First-principles data

## In₃BAs₂Sb₂ (No. 8), (010) surface, slab thickness = 8.4 Å
HISS+SOC results
IP: 5.24 eV

## Sc₂CrH₆ (No. 225)
PET-OMat-S+D3(BJ) (machine-learned potential) results
ΔHf: -0.58 eV atom⁻¹

## Y₆TaO₁₂ (No. 148)
MACE-MPA-0 (machine-learned potential) results
ΔHf: -3.55 eV atom⁻¹

## W₅Mo₇ (No. 12), (100) surface, slab thickness = 13.3 Å
HSE06 hybrid DFT results
WF: 4.77 eV

## MoFe₃Ir₁₂ (No. 123)
AM05 results
remark: not the ground state
DOS near EF (about ±0.4 eV): 1.085 states/eV per atom
spin polarisation of the electronic states near the Fermi level: 11.10 %
largest local magnetic moment (spin contribution): 2.628 Bohr magnetons

## Ba₃Ag₇In₂ (No. 166)
HSE06 hybrid DFT results
remark: doubtful: it includes the strain energy of another functional's geometry
ΔHf: -0.18 eV atom⁻¹

## chalcopyrite-type zinc silicon diphosphide
HISS results
calculated maximum bandgap in the neighbourhood of the Fermi energy: 2.282 eV
calculated E_LUMO − E_HOMO: 2.282 eV
observed: band gap = 2.07 eV (chalcopyrite, 298 K, pseudodirect, possibly indirect)

## Mn₂Ga₂Si (No. 164), (10-10) surface, slab thickness = 10.4 Å
r2SCAN meta-GGA results
net spin moment: 1.09 μB/atom